Calculated properties

| crystal | functional | remark | result |
|---|---|---|---|
| Ga$_{2}$AsP (001)–RhSn$_{2}$ interface | r²SCAN with HSE06 band edges | this method failed its lab check | Schottky barrier to the conduction band 1.23 eV; Schottky barrier to the valence band 0.57 eV |
| ZnO (0001)–NiAl interface | r²SCAN with HSE06 band edges | this method failed its lab check | Schottky barrier to the conduction band -0.53 eV; Schottky barrier to the valence band 3.03 eV |
| GaSb (001)–La interface | r²SCAN with HSE06 band edges | this method failed a lab check: a barrier's change between two contacts on one III–V crystal; this method failed a lab check: a barrier's change between two nitrides or other such compounds on Si or Ge | Schottky barrier to the conduction band 0.05 eV; Schottky barrier to the valence band 0.49 eV |
| SiGe (110)/LiO (11$\bar{2}$0) junction | r²SCAN+rVV10 | - | work of separation per unit area 3.17 J m-2; shortest nearest-neighbour distance across the interface 1.66 Å; interface dipole barrier 2.47 eV |
| junction between PbSnO$_{3}$ and LaLuO$_{3}$, pseudomorphic on PbSnO$_{3}$(001) | a dielectric-dependent hybrid with spin–orbit coupling | - | VBO (PbSnO$_{3}$ − LaLuO$_{3}$) 0.142 eV; calculated band gap E$_{g}$ of PbSnO$_{3}$ 3.003 eV; calculated band gap E$_{g}$ of LaLuO$_{3}$ 6.577 eV |
| 2D heterostructure In2Se3-tet/CdI$_{2}$ | r²SCAN+rVV10 | - | adhesion energy 10.27 meV Å⁻²; interlayer distance 3.719 Å; interfacial dipole step ΔV 0.038 eV |
| CuInSe$_{2}$ (103)/AgInS$_{2}$ (103) heterointerface, lattice match 3 | r²SCAN+rVV10 with dielectric-dependent hybrid r²SCAN band edges | not checked against measurements | VBO (CuInSe$_{2}$ − AgInS$_{2}$) 0.73 eV; CBO (CuInSe$_{2}$ − AgInS$_{2}$) -0.25 eV |
| Fm-3m TiC(100) on F-43m InP(100) | r²SCAN+rVV10 | - | shortest nearest-neighbour distance across the interface 1.77 Å; interface dipole barrier -0.73 eV |
| GaN covered by a-TbYO$_{3}$ | dielectric-dependent PBE0 | a learned potential made the glass; 4f levels left out | calculated band gap of the dielectric 5.627 eV |
| baddeleyite-structured HfO$_{2}$ (001)/Mo (110) interface | r²SCAN+rVV10 | this method failed a lab check: a work of adhesion's change between two substrates | interface separation energy 2.21 J m-2; interfacial work of adhesion (bounded above by 2γ of the metal) 2.21 J m-2; wetting angle θ 110 ° |
| 2D heterostructure SnSb$_{2}$Te$_{4}$/PtTe$_{2}$ | r²SCAN+rVV10 | - | adhesion energy 15.45 meV Å⁻²; interlayer distance 3.618 Å; interfacial dipole step ΔV 0.012 eV |
| I-4 ZnAl2Te4(100) on Pnnm In4Se3(010) | r²SCAN+rVV10 with HSE06 band edges | - | VBO (ZnAl$_{2}$Te$_{4}$ − In$_{4}$Se$_{3}$) -2.10 eV; CBO (ZnAl$_{2}$Te$_{4}$ − In$_{4}$Se$_{3}$) -0.53 eV |